Mn6Ge2P(10-10) in No. 189 (5.5 Å film) was studied in HSEsol, where its DOS near EF (about ±0.2 eV) equals 0.430 states/eV per atom, its spin polarization around the Fermi energy equals -48.79 % and its largest atomic spin magnetic moment equals 4.072 Bohr magnetons.

Ta2NbP3(10-10) in No. 155 (8.2 Å film) was studied in DFT-r2SCAN (remark: doubtful: the average over energy may be far from the value at the Fermi level itself, and can even change the other way), where its DOS near EF (about ±0.2 eV) equals 0.410 states/eV per atom.

Within DFT-PBEsol, Mg6AgAl in No. 139 is found to have a DOS near EF (about ±0.2 eV) of 0.357 states/eV per atom.

Within DFT-r2SCAN, a (110) film of ZnAl3 (about 8 Å thick ({100} on the underlying cubic axes), with Ga for the outermost Al) is found to have a DOS near EF (about ±0.2 eV) of 0.432 states/eV per atom.

Within DFT-HSE06, the (11-20) surface of CoPdNi2 in P-6m2 (5.1 Å film) (remark: doubtful: the run may have ended in a false, metastable or unconverged electronic or spin state) is found to have a DOS near EF (about ±0.2 eV) of 0.242 states/eV per atom, a spin polarization around the Fermi energy of 8.54 % and a largest atomic spin magnetic moment of 2.219 Bohr magnetons.

Ag2InSe2S(010) in No. 9 (12.5 Å film) was studied in DFT (LDA), where its DOS near EF (about ±0.2 eV) equals 0.640 states/eV per atom.

Within DFT-HSE06, Ta2W2VC5(110) in No. 139 (4.4 Å film) is found to have a DOS near EF (about ±0.2 eV) of 0.397 states/eV per atom.

La2RuIr3(10-10) in No. 194 (4.7 Å film) was studied in DFT-r2SCAN, where its DOS near EF (about ±0.2 eV) equals 1.089 states/eV per atom.

Within DFT-r2SCAN, In3Ga4Ge2(10-10) in No. 189 (12.5 Å film) is found to have a DOS near EF (about ±0.2 eV) of 0.392 states/eV per atom.

La2Al2Se in R-3m was studied in DFT-r2SCAN, where its DOS near EF (about ±0.2 eV) equals 0.418 states/eV per atom.

Within HSEsol, a (0001) film of AuCu2Sn4 (about 9 Å thick (on the ordered crystal's own axes), with Bi for the outermost Sn) is found to have a DOS near EF (about ±0.2 eV) of 0.436 states/eV per atom.

ordered Hf0.5Ti0.5Si2(110) in No. 22 (8.4 Å film) was studied in DFT-PBEsol, where its DOS near EF (about ±0.2 eV) equals 0.611 states/eV per atom.

Within DFT-HSE06, Ca2Pt2Ge in No. 43 is found to have a DOS near EF (about ±0.2 eV) of 0.296 states/eV per atom.

Within HSE12, Ca2VIr3(10-10) in No. 194 (14.2 Å film) is found to have a DOS near EF (about ±0.2 eV) of 0.397 states/eV per atom.

BaMgAu2Zn2(10-10) in No. 164 (15.6 Å film) was studied in optB88-vdW, where its DOS near EF (about ±0.2 eV) equals 0.464 states/eV per atom.

Within DFT-r2SCAN, the (001) surface of Zr8Cu in I4/mmm (6.3 Å film) is found to have a DOS near EF (about ±0.2 eV) of 1.267 states/eV per atom.

Within DFT-r2SCAN, Sc2Ge(101) in No. 129 (10.6 Å film) is found to have a DOS near EF (about ±0.2 eV) of 1.171 states/eV per atom.

Within DFT-r2SCAN, BaIrAs2(100) in No. 63 (11.5 Å film) is found to have a DOS near EF (about ±0.2 eV) of 0.423 states/eV per atom.

The (010) surface of Ta2NbW3 in Cmmm (20.4 Å film) was studied in DFT-PBEsol, where its DOS near EF (about ±0.2 eV) equals 0.750 states/eV per atom.

ZrCd(110) in No. 129 (8.7 Å film) was studied in DFT-HSE06, where its DOS near EF (about ±0.2 eV) equals 0.597 states/eV per atom.

Within DFT-r2SCAN, RuRhCo(110) in No. 107 (9.3 Å film) is found to have a DOS near EF (about ±0.2 eV) of 1.155 states/eV per atom, a spin polarization around the Fermi energy of -4.15 % and a largest atomic spin magnetic moment of 1.944 Bohr magnetons.

Pt2Ni8Ga(110) in No. 12 (10.4 Å film) was studied in DFT-PBEsol, where its DOS near EF (about ±0.2 eV) equals 1.479 states/eV per atom, its spin polarization around the Fermi energy equals -55.75 % and its largest atomic spin magnetic moment equals 0.615 Bohr magnetons.

Within DFT-HSE06, Sc4Au3Sn in No. 166 is found to have a DOS near EF (about ±0.2 eV) of 0.380 states/eV per atom.

Within HSE12s, a (10-11) film of CoNi2Al2 (about 9 Å thick (on the ordered crystal's own axes), with Si for the outermost Al) is found to have a DOS near EF (about ±0.2 eV) of 0.267 states/eV per atom, a spin polarization around the Fermi energy of -12.04 % and a largest atomic spin magnetic moment of 1.844 Bohr magnetons.

The (11-20) surface of Ba4Rh2AuZn in P-6m2 (11.3 Å film) was studied in HISS, where its DOS near EF (about ±0.2 eV) equals 0.517 states/eV per atom.

Pt2Sn3 in No. 167 was studied in SG4 (remark: doubtful), where its DOS near EF (about ±0.2 eV) equals 0.356 states/eV per atom.

Within DFT-PBEsol, PdNi4(110) in No. 139 (9.0 Å film) is found to have a DOS near EF (about ±0.2 eV) of 1.688 states/eV per atom, a spin polarization around the Fermi energy of -77.22 % and a largest atomic spin magnetic moment of 0.815 Bohr magnetons.

Within r2SCAN+rVV10, a sheet of ZrVTe4 in P2/m (1 layer) (remark: doubtful) is found to have a DOS near EF (about ±0.2 eV) of 0.362 states/eV per atom and a spin polarization around the Fermi energy of 49.67 %.

PdAuIn2(110) in No. 123 (4.7 Å film) was studied in DFT-r2SCAN (remark: doubtful: the k-mesh, or the interpolation on it, may be too coarse), where its DOS near EF (about ±0.2 eV) equals 0.279 states/eV per atom.

CoPd(10-11) in No. 166 (9.1 Å film) was studied in HSE12s (remark: doubtful: the cells may be in different spin or electronic states, so their differences needn't come from the stated change), where its DOS near EF (about ±0.2 eV) equals 0.216 states/eV per atom, its spin polarization around the Fermi energy equals 4.10 % and its largest atomic spin magnetic moment equals 2.424 Bohr magnetons.

TaPt(001) in No. 51 (14.9 Å film) was studied in DFT-PBEsol, where its DOS near EF (about ±0.2 eV) equals 0.852 states/eV per atom.

CaRuSn(100) in No. 129 (9.0 Å film) was studied in BLYP, where its DOS near EF (about ±0.2 eV) equals 0.628 states/eV per atom.